{"formula": "pristine W(100)", "case": "one impact of a neutral 8 eV He atom, incident along the normal, on a line that passes 1.87 Å from W at the top and 1.94 Å from W at the top, slab at 0 K, at the moment of the greatest force on the projectile", "xc": "r²SCAN molecular dynamics", "remark": "one trajectory, not a mean", "net force on the projectile [eV/Å]": 17.4, "projectile distance to the closest tungsten atom [Å]": 1.36, "height of the topmost host atom minus that of the projectile [Å]": 0.19, "projectile kinetic energy [eV]": 0.32}
{"formula": "Si(100)-(2×1), with one F on each dimer atom", "case": "one impact of a neutral 35 eV Ar atom, incident along the normal, aimed at a point 0.1 Å from the highest Si atom, on a line that passes 0.59 Å from F 1.5 Å above the top and 0.10 Å from Si at the top, slab at 0 K, at the moment of the greatest force on the projectile", "xc": "r²SCAN molecular dynamics", "remark": "one trajectory, not a mean", "net force on the projectile [eV/Å]": 33.4, "projectile distance to the closest fluorine atom [Å]": 1.49, "height of the topmost host atom minus that of the projectile [Å]": -2.50, "projectile kinetic energy [eV]": 16.35}